With GGA-PBE, we obtain for Si2CN4 (Aea2) (+1% equibiaxial strain in (001)) a calculated VBM–CBM gap of 4.37 eV.